Relaxed structures from a DFT study of the reaction RhCl(CO)2* → RhCl(CO)* + CO* on Rh(211) precovered with 7.5 NH per nm²

They can include metastable forms and reference structures, such as a clean host or a free molecule. Learned potentials proposed many of the starting structures, and made any amorphous part.

A slab (H8N8Rh72), relaxed in rev-vdW-DF2 with the first 36 atoms held:
88
Lattice="10.4379 0 0 -2.0876 10.227 0 0 0 25" pbc="T T F"
Rh 9.394 0.852 6
Rh 7.307 2.557 6
Rh 5.219 4.261 6
Rh 3.131 5.966 6
Rh 1.044 7.67 6
Rh -1.044 9.375 6
Rh 3.479 0 6.778
Rh 1.392 1.704 6.778
Rh -0.696 3.409 6.778
Rh 7.654 5.114 6.778
Rh 5.567 6.818 6.778
Rh 3.479 8.523 6.778
Rh 5.915 0.852 7.556
Rh 3.827 2.557 7.556
Rh 1.74 4.261 7.556
Rh -0.348 5.966 7.556
Rh 8.002 7.67 7.556
Rh 5.915 9.375 7.556
Rh 0 0 8.334
Rh 8.35 1.704 8.334
Rh 6.263 3.409 8.334
Rh 4.175 5.114 8.334
Rh 2.088 6.818 8.334
Rh 0 8.523 8.334
Rh 2.436 0.852 9.112
Rh 0.348 2.557 9.112
Rh 8.698 4.261 9.112
Rh 6.611 5.966 9.112
Rh 4.523 7.67 9.112
Rh 2.436 9.375 9.112
Rh 6.959 0 9.89
Rh 4.871 1.704 9.89
Rh 2.783 3.409 9.89
Rh 0.696 5.114 9.89
Rh -1.392 6.818 9.89
Rh 6.959 8.523 9.89
Rh 9.397 0.865 10.627
Rh 7.302 2.563 10.673
Rh 5.212 4.261 10.661
Rh 3.13 5.963 10.66
Rh 1.04 7.678 10.664
Rh -1.045 9.376 10.663
Rh 3.492 0.009 11.407
Rh 1.387 1.7 11.408
Rh 9.723 3.386 11.45
Rh 5.569 6.804 11.413
Rh 3.48 8.529 11.416
Rh 7.641 5.095 11.464
Rh 5.92 0.852 12.152
Rh 3.829 2.537 12.164
Rh 1.722 4.253 12.168
Rh -0.335 5.984 12.175
Rh 8.028 7.679 12.166
Rh 5.895 9.36 12.165
Rh 10.403 0.014 12.993
Rh 8.331 1.694 13.017
Rh 6.247 3.403 13.037
Rh 2.015 6.824 13.022
Rh -0.001 8.538 13.02
Rh 4.167 5.072 13.131
Rh 2.402 0.749 13.742
Rh 2.4 9.38 13.746
Rh 4.496 7.679 13.844
Rh 0.379 2.531 13.861
Rh 8.662 4.208 13.892
Rh 6.652 6.009 13.883
N 3.243 6.279 14.436
Rh 0.714 5.085 14.516
Rh -1.328 6.869 14.48
Rh 6.973 0.007 14.585
N 9.011 0.38 14.567
Rh 4.919 1.677 14.572
Rh 2.829 3.292 14.588
N 4.82 3.704 14.637
Rh 6.997 8.606 14.554
N 1.682 1.825 15.216
N -0.44 3.676 15.247
N 5.82 7.213 15.246
N 7.956 5.455 15.256
H 9.39 0.858 15.396
H 3.075 6.024 15.42
N 3.105 10.16 15.421
H 5.208 4.171 15.468
H 1.474 1.568 16.188
H -0.621 3.42 16.227
H 7.745 5.227 16.237
H 5.639 6.948 16.223
H 2.855 9.866 16.371
